{"compound": "amorphous-phase InGaZnO4", "system": "In atom (bonded to 5 O at 2.08 to 2.28 Å), defect-free, melt-quenched sample 5", "method": "r2SCAN with semicore states", "remark": "such values missed their lab check, which had only other elements; a learned potential made the glass", "¹¹⁵In quadrupolar coupling constant C_Q [MHz]": 131}
{"compound": "Si(001)-(2×1):Cl", "system": "reaction SiH4(g) + Cl* → SiH3* + HCl(g) (exchange with a surface group; the two bonds swap partners) at a surface Ge atom next to Ge, A = 2.36 nm² per surface cell", "method": "ωB97M-V//r2SCAN+rVV10", "remark": "not checked against measurements; includes a rearrangement after desorption; other bonds change too", "energetic span δE, max(Ej − Ei) with state j after state i, desorption included [eV]": 1.70}
{"compound": "one ruthenium atom on an unsupported 1H-MoSe2 monolayer with two neighbouring columns of selenium removed", "system": "adsorbed state, 77-atom supercell of the sheet", "method": "r2SCAN+rVV10", "energy of the highest occupied state referenced to the atom-side vacuum level [eV]": -5.16, "energy of the lowest unoccupied state referenced to the atom-side vacuum level [eV]": -4.71}
{"compound": "(101) surface of α-cristobalite SiO2 with 4.9 Q³ silanols/nm²", "system": "band of the bend of CH bonded to two C and Hf (the 6th highest in wavenumber of 6 such; 3 modes per cell) at the reacting site after the step O-H* + HfCp(NMe2)3 → O-Hf(C5H5)(NMe2)2* + HNMe2, in-plane cell area of 1.6 nm²", "method": "r2SCAN+rVV10", "remark": "such values missed their lab check in r2SCAN+rVV10; the product may have lower forms", "position of the band's lowest-lying mode in the harmonic approximation [1/cm]": 807, "maximum harmonic wavenumber among the band's modes [1/cm]": 827}
{"compound": "hafnium molybdenum phosphide (HfMoP)", "space_group": "P-62m", "system": "r²SCAN geometry", "method": "HSE06", "areal ballistic conductance for transport normal to the (0001) plane [×10¹⁵ S/m²]": 0.395, "areal ballistic conductance for transport normal to the (10-10) plane [×10¹⁵ S/m²]": 0.211, "areal ballistic conductance for transport normal to the (11-20) plane [×10¹⁵ S/m²]": 0.212, "areal ballistic conductance for transport normal to the (10-11) plane [×10¹⁵ S/m²]": 0.357}
{"compound": "TiAl3 intermetallic", "space_group": "I4/mmm", "system": "boron trapped by the titanium vacancy, B next to 5 Al and 3 Ti, host Al displaced off the lattice sites, including the vacancy's formation, B taken from α-rhombohedral B, removed Ti referred to the pure element", "method": "PBEsol on rescaled r2SCAN geometries", "remark": "not checked against measurements; a site further from the vacancy may bind it more", "solution energy without ZPE correction [eV]": 3.32}
{"compound": "gas-phase reaction NiCp(NO) → Ni(NO) + Cp", "method": "ωB97M(2)//PBE0-D3(BJ)", "remark": "not checked against measurements; far from the other functionals", "ΔHr(T = 298 K) [kJ mol⁻¹]": 491.9}
{"compound": "the gas-phase dissociation C6H5F → C6H4F (SMILES Fc1[c]cccc1) + H", "system": "parent molecule: fluorobenzene", "method": "r2SCAN-D4//ωB97X-D3(BJ)", "remark": "not checked against measurements", "energy required to break the bond at T = 0 K [eV]": 4.68}
{"compound": "polar orthorhombic (Pca21) HfO2 with Ca on 6.25% of the cation sites and compensating vacancies on 3.12% of the O sites", "system": "(111) film at 0% biaxial strain, one quasi-random Hf30Ca2O62 cell, single domain, axis 1 the long one and 3 along the polarization as counted from fluorite", "method": "r2SCAN+rVV10", "remark": "not checked against measurements", "stress-form piezoelectric constant (e33) [C/m²]": -1.15, "stress-form piezoelectric constant (e31) [C/m²]": -1.11, "stress-form piezoelectric constant (e32) [C/m²]": -1.40, "stress-form piezoelectric constant (e15) [C/m²]": -0.17, "stress-form piezoelectric constant (e24) [C/m²]": 0.53}
{"compound": "wurtzite AlN with 33.3% Y on the cation sublattice", "system": "(0001) film, biaxial strain ε = +3%, one Al32Y16N48 quasirandom cell, no domain walls", "method": "GGA-PBEsol", "remark": "not checked against measurements", "stiffness matrix element C11 [GPa]": 223, "stiffness matrix element C12 [GPa]": 111, "stiffness matrix element C13 [GPa]": 111, "stiffness matrix element C33 [GPa]": 179, "stiffness matrix element C44 [GPa]": 90}
{"compound": "MFM capacitor at 0 V (ferroelectric: tetragonal P4mm PbTiO3 (001), both electrodes: Pt (001))", "system": "monodomain ferroelectric of 17 cation planes with TiO2 terminations, biaxially strained by -2%, fcc platinum epitaxially strained to it, atomically sharp interfaces", "method": "RPBE on r2SCAN+rVV10 geometries", "remark": "the same calculation in r2SCAN+rVV10 missed its lab check; includes any change in the interface's bonding", "change in electron barrier height on polarisation reversal (pointing away from the electrode minus towards it) [eV]": -0.22}
{"compound": "SnCl2 + Si2H6 → Sn(SiH3)Cl + SiH3Cl (silylation, gas phase)", "method": "CCSD(T)//ωB97X-D3(BJ)", "remark": "not checked against measurements; its basis overbinds saddles with such heavy atoms, so the barrier is probably too low", "ΔH‡(298 K) relative to separated reactants on the singlet surface [kJ mol⁻¹]": 119.8}
{"compound": "gaseous TeO2Cl", "system": "name: chlorodioxotellurium", "method": "CCSD(T)//ωB97X-D3(BJ)", "adiabatic electron affinity [eV]": 4.60}
{"compound": "HfO2 (polar orthorhombic, No. 29) doped with Al and V on 3.12% and 3.12% of the cation sites respectively", "system": "zero external stress, random alloy modelled by one Hf30AlVO64 SQS", "method": "HSE06", "remark": "not checked against measurements", "BH [GPa]": 185, "shear modulus (Voigt–Reuss–Hill average) [GPa]": 99}
{"compound": "isolated Sc⁰–Y⁰ atom pair", "system": "spin-polarized (unrestricted), lowest state found", "method": "scalar-relativistic ωB97M-V", "remark": "unlike r2SCAN's", "2M_S at R = 0.8 Å": 0.00, "2M_S at R = 1.6 Å": 0.00, "2M_S at R = 2.2 Å": 0.00}
{"compound": "the gas-phase dissociation MoPhCl5⁻ → MoPhCl4⁻ + Cl", "method": "ωB97M-V//ωB97X-D3(BJ)", "remark": "not checked against measurements; far from the other functionals", "dissociation energy D_0 [eV]": 1.64}
{"compound": "isolated Sr⁰–Ag⁰ atom pair", "system": "lowest electronic state found, relative to the separated-atom limit", "method": "scalar-relativistic Hartree-Fock", "remark": "not checked against measurements", "interaction energy ΔE_int at 2.2 Å [eV]": 2.414, "interaction energy ΔE_int at 2.4 Å [eV]": 1.102, "interaction energy ΔE_int at 2.6 Å [eV]": 0.345}
{"compound": "β-phase Ga2O3 (C2/m) at a doping level of 3.2×10²¹ cm⁻³ (Nb substituting for 8.33% of the Ga atoms)", "system": "neutral impurity under periodic boundary conditions, site surrounded by 6 O, site-symmetry group m (Cs), cell held at the undoped r2SCAN lattice, without spin-orbit coupling", "method": "r²SCAN", "remark": "not checked against measurements; dopant states pin the Fermi level, so the carrier count is an estimate", "electron–dopant coupling strength (RMS matrix element × cell volume, Δk = 0.87 Å⁻¹, 1.74 eV from the CB edge) [eV Å³]": 24}
{"compound": "a-Ga-Zn-O (cation ratio Ga:Zn = 1:1)", "system": "metal with a share of the trapped electrons at an O vacancy holding one H (charge -1; with two electrons trapped on metals)", "method": "LAK ΔSCF on r2SCAN geometries", "remark": "not checked against measurements; a learned potential made the glass; most sites are probably less stable than at charge +1", "1σ width of the Ga 2p core-level shift (CLS) distribution for the 8 sites where that species is Ga [eV]": 0.29, "1σ width of the Zn 2p core-level shift (CLS) distribution for the 4 sites where that species is Zn [eV]": 0.42}
{"compound": "vitreous Si4O5N2", "system": "reaction Si-O + HF → Si-F + H-O of one molecule with one Si-O bond, unreacted molecule next to one representative bond, d(Si–O) = 1.61 Å, ∠Si–O–Si = 167°, attacked Si bound to 2 O + 2 N, leaving O to 2 Si", "method": "r2SCAN+rVV10", "remark": "a learned potential made the glass", "internuclear distance r between the attacked silicon and the leaving oxygen [angstrom]": 1.62, "Si–F distance (attacked atom to the molecule's F) [angstrom]": 2.74, "d(F_molecule–H_transferred) [angstrom]": 0.96, "interatomic distance between the departing O and the migrating H [angstrom]": 4.78}
{"compound": "gas-phase ion-pair formation e⁻ + Hf(EtCp)(NMe2)3 → Hf(NMe2)3⁺ + EtCp⁻ + e⁻", "method": "r2SCAN-D4//ωB97X-D3(BJ)", "remark": "not checked against measurements", "reaction threshold energy from thermochemistry at 0 K [eV]": 7.72}
{"compound": "gaseous SiFClBrI", "system": "name: bromochlorofluoroiodosilane", "method": "ωB97X-D3(BJ)", "zero-point energy EZP [eV]": 0.202, "lowest vibrational frequency in the harmonic approximation [1/cm]": 97, "maximum harmonic wavenumber ν̃_max [1/cm]": 927}
{"compound": "vanadium silicide (VSi2)", "space_group": "P6_222", "system": "isolated [2-1-10] wire in vacuum, 0.79 nm in diameter,, 18-atom V6Si12 repeat unit", "method": "PBEsol on rescaled r2SCAN geometries", "remark": "partly reconstructed from the ideal cut; functionals differ widely on its moments", "maximum atomic magnetic moment [Bohr magnetons]": 0.00}
{"compound": "the gas-phase dissociative electron attachment e⁻ + Se(vinyl)Cl → SeCl + C2H3⁻", "method": "CCSD(T)//ωB97X-D3(BJ)", "remark": "not checked against measurements", "reaction threshold energy from thermochemistry at 0 K [eV]": 2.37}
{"compound": "Ru(0001), with a quarter layer of O in hcp hollows (2×2)", "system": "Cl atom (bonded to Si) of intact adsorbed SiCl2, coverage 0.99 per nm²", "method": "r2SCAN ΔSCF on r2SCAN+rVV10 geometries", "remark": "not checked against measurements; a bond of the surface opens", "Cl 2p3/2 binding energy shift relative to Cl bonded to Si in gas-phase SiCl2 (work function of the adsorbate-free surface added) [eV]": -1.94, "ΔBE_initial(Cl 2p3/2) vs. Cl bonded to Si in SiCl2(g), with Φ of the adsorbate-free surface added [eV]": -0.03, "Cl 2p3/2 final-state shift (screening part only) vs. Si-bonded Cl in SiCl2(g), after adding the adsorbate-free surface work function [eV]": -1.91}
{"compound": "4H-SiC(0001), with one OH on each top Si atom", "system": "reaction O-H* + SiMe3(NMe2) → O-SiMe3* + HNMe2 (first ligand exchange), A = 0.98 nm² per surface cell", "method": "rev-vdW-DF2//r2SCAN+rVV10", "remark": "r2SCAN+rVV10 missed its lab check on barriers; on the hexagonally stacked one of this polytype's two terraces", "barrier height referenced to the adsorbed state [eV]": 1.72, "transition-state energy relative to the separated reactants [eV]": 1.18, "Ea,rev (from adsorbed products) [eV]": 2.09, "energetic span δE, max(Ej − Ei) with state j after state i, desorption included [eV]": 1.72}
{"compound": "C11b MoSi2 with Sn substituted on Si sites at the (112)[1-10] symmetric tilt grain boundary", "system": "replacing Si at the grain-boundary plane, solute density 1/0.82 nm⁻²", "method": "r²SCAN", "remark": "not checked against measurements; the solute relaxes over 1 Å off that site", "segregation energy from substitutional solution in the MoSi2 bulk (negative when the solute is bound) [eV]": -0.81}
{"compound": "[MoO2Cl2(OH)(H2O)]⁻ dissolved in water", "system": "singlet state, distorted octahedral geometry", "method": "B3LYP-D4/C-PCM with no outer waters", "O–H distance for the bond involving the most positive hydrogen atom [angstrom]": 0.971, "ZPE [kJ mol⁻¹]": 121.4, "CN(Mo)": 6}
{"compound": "polar orthorhombic (Pca21) Hf0.5Zr0.5O2 with Ge on 3.12% of the cation sites", "system": "stress-free, one quasi-random Zr16Hf15GeO64 cell, uniform polarization reversal with oxygen crossing the cation planes, through Pbcm", "method": "HSE06 on r2SCAN+rVV10 geometries", "calculated VBM–CBM gap (at the transition state) [eV]": 5.27}
{"compound": "I atom elimination from AlHI2 upon gas-phase electron capture to leave the AlHI⁻ anion", "method": "r2SCAN-D4//ωB97X-D3(BJ)", "remark": "not checked against measurements", "reaction threshold energy from thermochemistry at 0 K [eV]": 1.73}
{"compound": "SiMe3(NHSiMe3) adsorbed on bare α-MoO3(010)", "system": "undissociated, 0.77 molecules/nm²", "method": "RPBE-D3//r2SCAN+rVV10", "remark": "not checked against measurements; the gap nearly closes, so it's sensitive to the cell and method", "adsorption energy E_ads (negative = exothermic) [eV]": -0.55}
{"compound": "Si-O bond breaking (Ti silicate cluster: Si(OH)3-OTi(OH)3, etching species: HF2⁻, solvent: water)", "system": "associative alternative to the lowest reaction path identified, at 1 M etchant with 3 more explicit waters", "method": "ωB97M-V/C-PCM//B3LYP-D4", "remark": "this method missed its lab check; the metal has fewer neighbors than in many solids, so may react far more easily than its film; the metal may hold too few waters; forms with a further bridge, which can be much lower, were left out", "effective activation Gibbs energy at 25 °C (maximum rise above the lowest preceding minimum, reactants included) [kJ mol⁻¹]": 53.1}